DFT results

Formula  Case  Functional  Remark  Energy change on moving the solute from its most stable bulk Mo site to the most stable segregation site (negative if bound) [eV]
Al at the coherent Σ3 (112)[1-10] twin STGB of Mo (bcc)  1.37 solute atoms per nm²  r2SCAN  this method missed its lab check; the solute's site lies off the boundary plane  -0.03